{"formula": "a-SiO2 (4.1 OH/nm²)", "case": "band of the rock of CH3 bonded to C (mixed with the rock of CH2 bonded to C and O; the highest in wavenumber of 3 such; one mode per cell) at the reacting site after the step O-H* + SiMe3(OEt) → O-SiMe2(OEt)* + CH4, lateral cell size 1.5 nm²", "xc": "rev-vdW-DF2", "remark": "such values missed their lab check in r2SCAN+rVV10; one small patch, and a learned potential made the glass; the product may have lower forms", "harmonic wavenumber [cm-1]": 1140}
{"formula": "β-Si3N4(0001) with 6.0 NH2 and 6.0 NH per nm²", "case": "band of the Si-N stretch of NH2 bonded to Si (2 modes per cell) at the reacting site before the step N-H* + SiH3(NiPr2) → N-SiH3* + HNiPr2, 1.5 nm² cell", "xc": "r2SCAN+rVV10", "remark": "such values missed their lab check in r2SCAN+rVV10", "harmonic wavenumber (intensity-weighted mean) [cm-1]": 837, "harmonic wavenumber with D in place of H [cm-1]": 796}
{"formula": "Ru(0001), with a quarter layer of O in hcp hollows (2×2)", "case": "band of the C-H stretch of CH bonded to two C and Pt (the lower in wavenumber of 2 such; one mode per cell) at the reacting site after the step Pt(MeCp)Me3 → Pt(MeCp)Me2* + Me*, lateral cell size 1.0 nm²", "xc": "PBEsol", "remark": "such values missed their lab check in r2SCAN+rVV10; the product may have lower forms", "harmonic wavenumber [cm-1]": 2744}
{"formula": "Si(001)-(2×1):H surface (termination intact outside the sites involved)", "case": "band of the Si-B stretch of BH2 bonded to Ge and Si (one mode per cell) at the reacting site after the step BH3(g) → BH2* + H* (at the two atoms of one dimer (bare Si and bare Ge)), lateral cell size 2.4 nm²", "xc": "PBEsol", "remark": "other bonds also changed, which the equation doesn't show; the product may have lower forms", "harmonic wavenumber [cm-1]": 492}
{"formula": "wurtzite GaN", "sg": "P63mc", "case": "B on Ga's site next to Mn on Ga's site, charge -1, C1 symmetry, local vibrational mode: the 6th highest of 7, in a phonon gap", "xc": "r2SCAN", "remark": "its lab check passed, but had no case like this", "harmonic wavenumber [cm-1]": 460, "harmonic wavenumber (¹⁰B in place of ¹¹B at the defect's B) [cm-1]": 465}
{"formula": "hydroxyl-terminated α-Al2O3(0001) (15.3 μ-OH/nm²)", "case": "band of the symmetric Hf-O stretch of OH bonded to Hf (mixed with the bend of OH bonded to Hf; antisymmetric Al-O stretch of OH bonded to two Al; one mode per cell) at the reacting site after the step O-H* + O-Hf(OH)3* → (O)2Hf(OH)2* + H2O (earlier: HfCl4 binds at O-H and loses Cl as HCl, then H2O replaces the grafted group's Cl with OH, releasing HCl (three times)), lateral cell size 1.4 nm²", "xc": "rev-vdW-DF2", "remark": "such values missed their lab check in r2SCAN+rVV10; the product may have lower forms; less sure, as it couples to atoms that were held", "harmonic wavenumber [cm-1]": 600}
{"formula": "bare Mo(110)", "case": "band of the antisymmetric C-H stretch of CH3 bonded to Si (2 modes per cell) at the reacting site before the step F* + SiMe3* → SiMe3F (earlier: SiMe3F dissociates at its bond to F), 1.1 nm² cell", "xc": "rev-vdW-DF2", "remark": "such values missed their lab check in r2SCAN+rVV10", "harmonic wavenumber (intensity-weighted mean) [cm-1]": 3001}
{"formula": "monoclinic hafnium(IV) oxide", "sg": "P2_1/c", "case": "defect pair of H in an interstitial position and Hf-site La, charge -2, C1 symmetry, local vibrational mode: the 2nd highest of 3", "xc": "RPBE at r2SCAN's lattice", "harmonic wavenumber (96-site cell, one k-point) [cm-1]": 1237}